Calculated properties

| formula | space group | system | theory | remark | result |
|---|---|---|---|---|---|
| Ti2FeO5 | P-1 | neutral missing O atom (v(O)) (next to 1 Fe and 3 Ti), 32-atom cell, from the pure elements | HSE06 hybrid DFT | - | defect formation energy 5.2 eV |
| Sc2MnC2 | C2/m | (010) surface, 9.3 Å film | DFT (PBEsol) | - | surface energy 1.6 J/m2 |
| RbAuTe | P63/mmc | (11-20) surface, 7.0 Å film | r2SCAN meta-GGA | - | surface energy 0.2 J/m2 |
| WMn2Si | Cmmm | - | HSEsol | - | bulk modulus 316 GPa |
| ReTl2Cl2Br4 | C2/m | (110) face, 23.0 Å film | DFT (PBEsol) | not the ground state | electron affinity 5.0 eV |
| Ra2TeF2 | I4/mmm | - | PET-MAD-S 1.6 (machine-learned potential) | - | lowest optical phonon at the zone centre (negative if imaginary) 49.10 cm⁻¹ |
| V2CS | R-3m | (11-20) surface, 4.6 Å film | DFT-LDA | - | density of states within about 0.2 eV of the Fermi level 0.781 states/eV per atom |
| Al4Cr | I4/m | (101) face, 12.1 Å film | HISS | - | net moment 0.6 μB/atom |